Simulation summary

With r2SCAN+rVV10, we obtain for the band of the antisymmetric N-H stretch of NH2 bonded to two Ir (2 modes per cell) at the reacting site after the step N2H4 → NH2* + NH2* (N2H4 dissociates at its N-N bond) on bare Ir(111) surface (1.0 nm² per periodic cell) (remark: not checked against measurements; the product may have lower forms) an infrared intensity per cell for polarization perpendicular to the surface of 0.0 km/mol. Calculations on the silicon–carbon complex (SiB–CAs) in cubic AsB (charge 0, C3v symmetry, local vibrational mode: the 2nd highest of 9, 2-fold degenerate) with PBEsol at r2SCAN's lattice (remark: may lie within the host's longitudinal optical band) yield a harmonic vibrational frequency (64-site supercell, single k-point) of 784 cm^-1.